DFT results

optPBE-vdW gives the Mo-Au-Ni compound MoAu3Ni [#15] a density of states within about 0.2 eV of the Fermi energy of 0.871 states/eV per atom.